Simulation summary

compound, space group, case, method, remark, result
HfMnAu6, "C2/m, #12", -, DFT (PBEsol), -, shortest Hf nearest-neighbour distance 2.876 Å; maximum first-shell Hf–neighbour separation r_max 2.932 Å
simple hexagonal germanium, -, -, HSE03, -, theoretical energy band gap 0.00 eV
1T'-molybdenum ditelluride, -, +3.38% shear strain between [001] and [010], r2SCAN+D3(BJ), -, density of states N(E) averaged over approximately E_F ± 0.4 eV 0.306 states/eV per atom; strain energy per atom 2.276 meV per atom; shear stress component 0.826 GPa
NbV2Ge, "Ama2, #40", -, HISS+SOC, -, theoretical energy band gap 0.00 eV
Cu7Cd, "Fm-3m, #225", +1.5% uniaxial strain along [001], r2SCAN meta-GGA, -, density of states N(E) averaged over approximately E_F ± 0.2 eV 0.300 states/eV per atom; strain energy per atom 0.703 meV per atom; uniaxial stress (tension positive) 1.061 GPa
Nb2Mo5, I4/mmm, +0.8% uniaxial strain along [110], DFT (PBEsol), -, density of states N(E) averaged over approximately E_F ± 0.2 eV 0.536 states/eV per atom; strain energy per atom 0.857 meV per atom; uniaxial stress (tension positive) 2.010 GPa
CrNi5Cu2, "I4/mmm, #139", -, DFT (PBEsol), -, density of states N(E) averaged over approximately E_F ± 0.2 eV 1.136 states/eV per atom; spin polarisation of the electronic states near the Fermi level 27.52 %; Voigt–Reuss–Hill shear modulus 96.51 GPa; Hill Young's modulus E_H 252.1 GPa; elastic constant C11 301.0 GPa; elastic constant C12 170.5 GPa
CdAl2B6, "P6/mmm, #191", -, DFT (PBEsol), -, density of states N(E) averaged over approximately E_F ± 0.2 eV 0.104 states/eV per atom
BaAuSn, Pmmm, -, HSE06 hybrid DFT, doubtful: it includes the strain energy of another functional's geometry, energy relative to the P-6m2 phase 43.52 meV per atom
Li2Lu2Pd2SiGe, R3m, -, mTASK, -, theoretical energy band gap 0.71 eV
Fe5Pt2, "C2/m, #12", -, MACE-MPA-0 (machine-learned potential), -, incompressibility 196 GPa
HfPdAg, "I4mm, #107", -, HSE06 hybrid DFT, -, theoretical energy band gap 0.00 eV
InAlS2Se, "Cmc21, #36", -1.5% biaxial strain in the (010) plane, HSE06+D3, -, unit cell dimension a 3.781 Å; b lattice parameter 20.14 Å; lattice parameter c 6.091 Å; crystal density 4.079 g/cm3; mean NN distance 2.319 Å; shortest Al nearest-neighbour distance 2.202 Å
Mo5W4, P-3m1, -, PET-OMat-S (machine-learned potential), -, incompressibility 270 GPa
C8H5ClN4, "P-1, #2", at 3 GPa, rVV10, -, average volume per atom 9.4 Å^3/atom
VMoB2, Pm, -, r2SCAN meta-GGA, -, density of states N(E) averaged over approximately E_F ± 0.4 eV 0.432 states/eV per atom
C3NH5I, -, "2D slab, on the lattice of C3NH5Br", DFT (PBEsol), doubtful: two programs disagree under PBEsol, electron band mass 5.01 m_e
CV2, "P-3m1, #164", -, PBEsol+DMFT, -, largest persistent d-electron local moment in the paramagnet 0.099 μB; largest instantaneous d-electron local moment 1.770 μB; quasiparticle mass enhancement factor m*/m_b 1.209
VNi2Te6, C2/m, -, HSE06+D3(BJ), doubtful: it includes the strain energy of another functional's geometry, ΔE_f -0.30 eV per atom
SbS, "P-3m1, #164", +0.5% biaxial strain in the (0001) plane, r2SCAN+D4, -, theoretical energy band gap 0.00 eV
TiCuNiGa, "F-43m, #216", -, HSE06 hybrid DFT, -, theoretical energy band gap 0.00 eV
HfN, P-62m, +3% biaxial strain in the (0001) plane, AM05, -, density of states N(E) averaged over approximately E_F ± 0.2 eV 0.635 states/eV per atom; strain energy per atom 33.45 meV per atom; ⟨σ_∥⟩ (tension positive) 13.74 GPa
In2Hf2O7, "C2/m, #12", -, GW (G₀W₀@HSE06), -, theoretical minimum direct band gap 4.779 eV
Pt7Al, Fm-3m, at 6 GPa, HSE06 hybrid DFT, -, theoretical energy band gap 0.00 eV